formula & symmetry & system & observed & method & formation energy [eV/atom] \\
\hline
SrSc$_{2}$Se$_{4}$ & P2/m, #10 & - & - & HSEsol & -2.06 \\
LiScPd$_{2}$ & Fm$\bar{3}$m, #225 & - & - & DFT (r2SCAN) & -0.72 \\
Co2BeZn & P4/mmm & no spin & - & DFT (r2SCAN) & 0.03 \\
Sr2La2Se5 & P-3m1 & - & - & r²SCAN+rVV10 & -2.27 \\
Ga$_{5}$O$_{7}$ & Pc, #7 & - & - & DFT (r2SCAN) & -1.96 \\
Cs$_{2}$WO(O$_{2}$)F$_{4}$ & Cc, #9 & - & - & r²SCAN+rVV10 & -2.59 \\
(AsF$_{5}$)$_{15}$(PF$_{5}$) & P$\bar{6}$m2, #187 & - & - & rev-vdW-DF2 & -2.11 \\
cubic SnO$_{2}$ & Pa$\bar{3}$, #205 & - & SnO2 (tetragonal, P42/mnm): formation enthalpy = -580.7 kJ/mol (298 K) & hybrid DFT (HSE06) & -1.57 \\
FrLi$_{3}$Al$_{8}$Sb$_{4}$Te$_{8}$ & I$\bar{4}$m2, #119 & - & - & r²SCAN+D4 & -0.63 \\
ordered In$_{0.5}$Ga$_{0.5}$S & R3m, #160 & - & - & r²SCAN+rVV10 & -0.69 \\
β-NbO(PO$_{4}$) & Pnma, #62 & - & - & DFT (r2SCAN) & -2.70 \\
ZrRh$_{3}$Au$_{2}$ & P$\bar{3}$m1, #164 & - & - & DFT (r2SCAN) & -0.46 \\
TaNb$_{2}$O$_{7}$F & Pmmn, #59 & - & - & DFT (r2SCAN) & -2.98 \\
HfTiSiSe$_{2}$ & P4/nmm, #129 & - & - & DFT (r2SCAN) & -1.15 \\
Ba$_{2}$PtZrO$_{6}$ & Fm$\bar{3}$m, #225 & - & - & r²SCAN+rVV10 & -2.76 \\
HfSb$_{2}$ & P4/nmm, #129 & - & - & r²SCAN+rVV10 & -0.43 \\